DFT results

Task: estimate the RPBE//rev-vdW-DF2 result for Al(CH3)3Br/γ-TiAl(110) (Al-terminated) (remark: the same calculation in rev-vdW-DF2 missed its lab check).
Answer: reaction energy to form it from solid aluminum and gaseous HBr, CH4 and H2 0.84 eV

Q: What does HSE06 on r2SCAN geometries give for an O atom (bonded to 2 In and 1 Ga; 3.73 Å from the defect) at interstitial H (charge -1; as a hydroxyl; nearest metals Ga at 2.4 Å, In at 2.4 Å, Ga at 2.4 Å, In at 2.7 Å and Ga at 2.7 Å) in amorphous In-Ga oxide (In:Ga = 2:1) (remark: such values missed their lab check; a learned potential made the glass; the structure isn't a minimum in HSE06; metals trap two of the electrons, and in HSE06 such forms are almost never as stable as charge +1)?
A: The C_Q(¹⁷O) is 6.01 MHz.

Q: What does ωB97M-V//ωB97X-D3(BJ) give for gaseous Pd(allyl)(OH) (name: (allyl)(hydroxo)palladium)?
A: The C 2p AO contribution to the excess-electron MO (optimized anion) is 50 %, the Pd 4d AO contribution to the excess-electron MO (optimized anion) is 37 %, the O 2p AO contribution to the excess-electron MO (optimized anion) is 8 % and the root-mean-square (RMS) radius of the orbital occupied by the extra electron in the geometry-optimized anion is 2.0 Å.

Q: What does LAK with a full core hole on r2SCAN geometries give for an O atom (of a hydroxyl; neighbours Zn at 1.94 Å (which has 4 O), Zn at 1.98 Å (4 O), Zn at 2.16 Å (4 O); H at 0.998 Å; 1.0 Å from the defect) at interstitial H (charge +1; as a hydroxyl; nearest metals Zn at 2.2 Å, Zn at 2.4 Å, Ga at 2.4 Å, Zn at 2.5 Å and Zn at 2.5 Å) in amorphous In-Ga-Zn oxide (In:Ga:Zn = 1:3:2) (remark: such values missed their lab check; a learned potential made the glass)?
A: The O K-edge absorption onset shift relative to the same atom without the defect is 1.58 eV and the change in oxygen K-edge X-ray absorption centroid energy from that of the same atom without the defect is 0.86 eV.

Q: What does scalar-relativistic r2SCAN give for a neutral Ar atom interacting with a neutral Br atom in vacuum (lowest-energy electronic state found)?
A: The E(HOMO) at a distance of 3 Å is -7.57 eV.

Q: What does HSE06 at r2SCAN's lattice give for a defect pair of oxygen-site nitrogen and hafnium-site indium in baddeleyite-type HfO2 (charge state +3, 3-fold coordinated O site, C1 symmetry)?
A: The mean N–O distance (defect N to 2 O neighbours) is 1.347 Å.

Q: What does PBE0-D3(BJ)//ωB97X-D3(BJ) give for the gas-phase dissociation BMe3(PH3) → BMe3 + PH3 (remark: not checked against measurements)?
A: The dissociation energy at 0 K is 0.16 eV.

Q: What does rev-vdW-DF2//r2SCAN+rVV10 give for the reaction Hf(NMe2)4 → C8H23HfN4* + H* (by C-H scission; Hf(NMe2)4 = tetrakis(dimethylamido)hafnium) at a full inhibitor layer of ethanol (bound by EtOH → C2H5O* + ½ H2; 5.9 per nm²) on bare Mo(110) slab (slab cell with a surface area of 1.54 nm²) (remark: not checked against measurements)?
A: The reaction energy to the adsorbed products, relative to the separated reactants is 0.47 eV.

Task: estimate the transition-state theory on HSE06-D3(BJ)//r2SCAN+rVV10 result for the reaction O-H* + Ru(dmpd)2 → O-Ru(dmpd)* + Hdmpd (Ru(dmpd)2 = bis(2,4-dimethylpentadienyl)ruthenium) at a full inhibitor layer of (dimethylamino)trimethylsilane (bound by SiMe3(NMe2) + H* → SiC3H9* + C2H7N; 0.7 per nm²) on methyl-terminated amorphous SiO2 with residual OH (2.8 Si-CH3 and 1.4 OH per nm²), a model of SiOCH (1.45 nm² slab cell, gas phase at 10 Pa) (remark: not checked against measurements; one patch of a glass that a learned potential made; the slab may have a lower form; with estimated vibrations).
Answer: E_a(from adsorbed state, 250 °C) in the Arrhenius rate law 1.69 eV, log10 of the surface reaction rate constant relative to the adsorbed state, k in s⁻¹, T = 250 °C -2.3, log10 of the reverse rate constant in s⁻¹ at 250 °C 7.8 and log10 of the reaction probability per impingement at T = 250 °C -15.1

Task: estimate the rev-vdW-DF2//r2SCAN+rVV10 result for the reaction [C2H3O2]* + Ru(C6H6)(chd) → [C2H3O2]Ru(C6H6)* + chd (Ru(C6H6)(chd) = (benzene)(1,3-cyclohexadiene)ruthenium) at a full inhibitor layer of acetic acid (bound by AcOH + NH2* → C2H3O2* + NH3; 4.3 per nm²) on a-Si3N4 with 4.3 NH2/nm² and 4.3 NH/nm² (slab cell with a surface area of 1.16 nm²) (remark: not checked against measurements; from a constrained structure, not a true saddle; its edge-sharing tetrahedra may be unusually reactive; one patch of a glass that a learned potential made; the slab has a lower form; the true top may be higher).
Answer: transition-state level, with the zero of energy at the separated reactants 2.82 eV and E_TS − E_IS, with the adsorbed state as initial state (IS) 3.53 eV

Q: What does hybrid DFT (HSE06) give for wurtzite GaN with In on 8.33% of the cation sites (stress-free, one quasi-random Ga44In4N48 cell) (remark: not checked against measurements)?
A: The static dielectric constant perpendicular to c at fixed strain is 9.49 and the static dielectric constant parallel to c at constant strain, ε_∥^S is 10.55.

Task: estimate the ωB97M-V/SMD//B3LYP-D4 with no outer waters result for [MoO2(C3H2O4)(OH)(H2O)]− in water (distorted octahedral, singlet, ligand bound by 2 carboxyl O; ligand, in any protonation state: malonate).
Answer: ε_HOMO -10.099 eV, LUMO energy (may be a diffuse state) -0.039 eV, solvation energy ΔE_solv in implicit solvent -273.0 kJ mol⁻¹ and total dipole moment (COM origin) 6.00 D